Task: estimate the HSE06-D3(BJ)//r2SCAN+rVV10 result for the etch step (*Si)2(*SiCl)SiCl + HCl(g) → (*Si)2SiCl2 + *SiHCl (HCl breaking the Si-Si dimer bond; biaxially strained by +2%) on silicon (100) surface in the 2×1 reconstruction with one chlorine atom at each end of every dimer (in-plane cell area of 1.23 nm²) (remark: r2SCAN+rVV10 missed its lab check on barriers; a lower path may exist).
Answer: energy barrier from the adsorbed reactants to the transition state 1.75 eV, ΔETS vs. isolated reactants 1.59 eV, reverse barrier 1.91 eV and overall energy barrier (largest rise from any state to a later one) 1.75 eV

Task: estimate the RPBE//r2SCAN+rVV10 result for the reaction N-H* + AlCl3 → N-AlCl2* + HCl (first ligand exchange) on NH2-functionalized α-cristobalite SiO2(101) with 4.9 groups/nm² (surface supercell of 1.63 nm²) (remark: r2SCAN+rVV10 missed its lab check on barriers; a higher saddle may lie on the way; the surface is metastable, as it has a lower form).
Answer: activation barrier from the adsorbed state 1.34 eV, energy of the transition state above the separated reactants -0.11 eV, Eb,rev referenced to the adsorbed products 0.17 eV and max(Ej − Ei) over all states i and later states j of the reaction path, including the desorbed state 1.34 eV

Task: estimate the RPBE//r2SCAN+rVV10 result for the reaction SiH3Cl(g) → SiH3* + Cl* (dissociative adsorption) at neighbouring atoms of two dimers in one row (bare Ge and bare Ge) on otherwise hydrogen-covered silicon (001)-(2×1) surface (surface supercell of 2.36 nm²) (remark: r2SCAN+rVV10 missed its lab check on barriers).
Answer: activation barrier from the adsorbed state 0.17 eV, energy of the transition state above the separated reactants 0.23 eV, reverse barrier 1.56 eV and overall energy barrier (largest rise from any state to a later one) 0.23 eV

Q: What does rev-vdW-DF2//r2SCAN+rVV10 give for the reaction O-H* + O-SiH3* → (O)2SiH2* + H2 (later ligand exchange; following O-H* + SiH3(NiPr2) → O-SiH3* + HNiPr2; the grafted Si is bonded to one O of the surface) on non-crystalline InGaZnO4 with 6.9 surface OH per nm² (surface supercell of 1.16 nm²) (remark: r2SCAN+rVV10 missed its lab check on barriers; a higher saddle may lie on the way; may be largely strain; one patch of a glass that a learned potential made)?
A: The E_act is 1.18 eV and the Eb,rev referenced to the adsorbed products is 1.90 eV.

Task: estimate the rev-vdW-DF2 on r2SCAN+rVV10 geometries result for the reaction Mg-O + H2O → Mg-OH + H-O of one molecule with one Mg-O bond in amorphous MgSiO3 network (at one 3.04 Å bond picked as typical, with the attacked Mg bonded to 5 O, and the leaving O to 2 Si at angles of 77° and 149° to the bond) (remark: barely checked against measurements; a learned potential made the glass; other bonds change too; probably about 0.2 eV too low, to judge by coupled cluster on molecules; the search is unsure in glasses with a metal; includes the molecule's move from another atom, where it may react more easily; the attacked bond doesn't fully break).
Answer: barrier to reaction from the molecule's energetically most favourable state beside the bond 1.63 eV

Task: estimate the RPBE//r2SCAN+rVV10 result for the etch step (*N)2(*NH)Si(NH2) + H2O(g) → (*N)2Si(NH2)(OH)···*NH2 (H2O adding across the Si-N back bond (to *NH)) on β-Si3N4(0001) with a NH2 coverage of 6.0 nm⁻² and a NH coverage of 6.0 nm⁻² (cell area 1.50 nm²) (remark: r2SCAN+rVV10 missed its lab check on barriers).
Answer: intrinsic activation energy (relative to the adsorbed reactant) 2.33 eV, ΔETS (relative to the separated reactants) 2.20 eV and reverse barrier 0.51 eV

Q: What does r2SCAN+rVV10 give for the reaction SiMe2Cl2 → SiMe2Cl* + Cl* (SiMe2Cl2 = dichlorodimethylsilane) on non-crystalline Al2O3 with 7.2 surface OH groups per square nanometer (supercell area of 1.11 nm²) (remark: this method missed its lab check on barriers; a lower path may exist; one patch of a glass that a learned potential made; the slab has a lower form)?
A: The Ea from the adsorbed state is 1.22 eV and the saddle-point energy relative to the isolated reactants is 0.28 eV.

Q: What does RPBE//r2SCAN+rVV10 give for the etch step (*Ge)3GeCl + HF(g) → (*Ge)3GeF + HCl(g) (HF replacing Cl) on chlorine-terminated germanium (111) with one Ge-Cl bond per top-layer atom (in-plane cell area of 1.25 nm²) (remark: r2SCAN+rVV10 missed its lab check on barriers)?
A: The energy barrier from the adsorbed reactants to the transition state is 1.41 eV, the ΔETS vs. isolated reactants is 1.44 eV and the reverse activation barrier with respect to the adsorbed final state is 1.29 eV.